GaInTe₂ (#160) by DFT (r2SCAN) => compression modulus 16 GPa
Ba₆Pt₂Si (#164) by r2SCAN+rVV10 => compression modulus 13 GPa
AsGaNi₂ (#59) by DFT-PBEsol => compression modulus 138 GPa
Cd₂NiO₄ (#91) by r2SCAN+U => compression modulus 133 GPa
Mo₂Nb₃Tc₃ (#47) by DFT (r2SCAN) => compression modulus 256 GPa
Cs₃Hf₂KO₆ (#40) by DFT (r2SCAN) => compression modulus 48 GPa
B₂Be₂Mg (#164) by r2SCAN+rVV10 => compression modulus 104 GPa
TiC4 (R-3m) by DFT (r2SCAN) => compression modulus 313 GPa
Mn4AlSi3 (R3) by DFT (r2SCAN) => compression modulus 166 GPa
In₂Se₅Ti (#12) by DFT (r2SCAN) => compression modulus 38 GPa
Co₂SnTeZr₂ (#160) by r2SCAN+rVV10 => compression modulus 143 GPa
KNiO₂ (#12) by r2SCAN+U => compression modulus 104 GPa
In₅O₈Zn (#216) by r2SCAN+rVV10 => compression modulus 155 GPa
mercury titanate (HgTiO₃) (#148) by r2SCAN+rVV10 => compression modulus 158 GPa
NbO₄V (#109) by r2SCAN+U => compression modulus 221 GPa
GaNi₃Te₂ (#194) by DFT (r2SCAN) => compression modulus 45 GPa